First-principles data

## SrCu [P63/mmc]
r²SCAN results
bulk modulus B: 26 GPa